formula & case & functional & remark & result \\
\hline
decomposition of adsorbed SiOC(CH3)(CHC(CH3)(O)) to adsorbed acetylacetonate and adsorbed atomic silicon on the (111) surface of nickel & acac: acetylacetonate & harmonic transition-state theory on RPBE//rev-vdW-DF2 & - & log10 k_fwd (s⁻¹) at 200 °C 5.3; log10 k_fwd (s⁻¹) at 300 °C 6.7; log10 k_fwd (s⁻¹) at 400 °C 7.6; log₁₀(k_−1/s⁻¹), reverse step, per site with θ = 1 for each reacting adsorbate, T = 300 °C 10.1 \\
F atom transfer from adsorbed Al(CH3)2ClF to the Al-terminated RuAl(100) surface, leaving Al(CH3)2Cl* & - & harmonic transition-state theory on rev-vdW-DF2 & this method missed its lab check on barriers & log10 k_fwd (s⁻¹) at 200 °C 5.8; log10 k_fwd (s⁻¹) at 300 °C 6.7; log10 k_fwd (s⁻¹) at 400 °C 7.4; log₁₀(k_−1/s⁻¹), reverse step, per site with θ = 1 for each reacting adsorbate, T = 300 °C 9.7 \\
the reaction SiH3Br* → SiH3* + Br* on W(110) & - & harmonic transition-state theory on optB88-vdW//rev-vdW-DF2 & the same calculation in rev-vdW-DF2 missed its lab check on barriers; it probably has a faster way to split; the saddle is mainly another motion than the bond's breaking; further bonds break past the saddle & log10 k_fwd (s⁻¹) at 200 °C 13.0; log10 k_fwd (s⁻¹) at 300 °C 13.1; log10 k_fwd (s⁻¹) at 400 °C 13.1; log₁₀(k_−1/s⁻¹), reverse step, per site with θ = 1 for each reacting adsorbate, T = 300 °C 4.5; base-10 logarithm of the reactive sticking coefficient at 300 °C 0.0 \\
MoO(CH2CHCH2)* dissociation into MoO* and CH2CHCH2* on Mo(110) & - & harmonic transition-state theory on r2SCAN+rVV10//rev-vdW-DF2 & the same calculation in rev-vdW-DF2 missed its lab check on barriers; no saddle, as the path falls straight to the products & log10 k_fwd (s⁻¹) at 200 °C -1.0; log10 k_fwd (s⁻¹) at 300 °C 1.3; log10 k_fwd (s⁻¹) at 400 °C 3.0; log₁₀(k_−1/s⁻¹), reverse step, per site with θ = 1 for each reacting adsorbate, T = 300 °C 4.6 \\
F atom transfer from adsorbed WO2F to the Si-terminated (112) surface of tetragonal WSi2, leaving WO2* & - & harmonic transition-state theory on RPBE//rev-vdW-DF2 & - & log10 k_fwd (s⁻¹) at 200 °C 5.3; log10 k_fwd (s⁻¹) at 300 °C 6.5; log10 k_fwd (s⁻¹) at 400 °C 7.4 \\
Mo(NH2)(HI)I* → Mo(NH2)I* + HI* on the Mo/N-terminated β-Mo2N(001) surface & - & harmonic transition-state theory on RPBE//rev-vdW-DF2 & - & log10 k_fwd (s⁻¹) at 200 °C 8.6; log10 k_fwd (s⁻¹) at 300 °C 9.4; log10 k_fwd (s⁻¹) at 400 °C 9.9 \\
reaction NiCp(NO)* + H* → Ni(NO)* + CpH* on Ni-terminated δ-Ni2Si(100) (axes b < a < c) & - & harmonic transition-state theory on rev-vdW-DF2 & this method missed its lab check on barriers; the saddle is only one stage's, and another may be higher; DFT didn't follow the whole path & log10 of the forward rate constant in s⁻¹ at 200 °C, per site at unit coverages 6.6; log10 of the forward rate constant in s⁻¹ at 300 °C, per site at unit coverages 7.6; log10 of the forward rate constant in s⁻¹ at 400 °C, per site at unit coverages 8.4; log₁₀(k_−1/s⁻¹), reverse step, per site with θ = 1 for each reacting adsorbate, T = 300 °C 7.1 \\
H abstraction from CH3OH* to give CH3O* and H* on Ru(0001) bearing 1.3 PhEt per nm² & 1.59 nm² cell, PhEt: ethylbenzene & harmonic transition-state theory on optB88-vdW//rev-vdW-DF2 & the same calculation in rev-vdW-DF2 missed its lab check on clean surfaces' barriers & log10 k_fwd (s⁻¹) at 200 °C 8.7; log10 k_fwd (s⁻¹) at 300 °C 9.4; log10 k_fwd (s⁻¹) at 400 °C 9.9; log₁₀(k_−1/s⁻¹), reverse step, per site with θ = 1 for each reacting adsorbate, T = 300 °C 3.7 \\